Simulation summary

[GGA-PBEsol] FeO6Sr2Ti in Fm-3m, cubic, +3% strain along the [110] axis, no transverse cell relaxation (remark: doubtful): density of states within about 0.2 eV of the Fermi level = 0.339 states/eV per atom, spin polarisation near the Fermi level = -95.05 %, largest spin moment on one atom = 1.573 μB, energy relative to the unstrained cell = 10.01 meV/atom, uniaxial stress, positive in tension = 9.455 GPa
[GGA-PBEsol] Ge2Ni3PtSi2 in Pm, monoclinic, +2.4% (100) biaxial strain: density of states within about 0.2 eV of the Fermi level = 0.344 states/eV per atom, energy relative to the unstrained cell = 10.26 meV/atom, mean in-plane stress, positive in tension = 4.740 GPa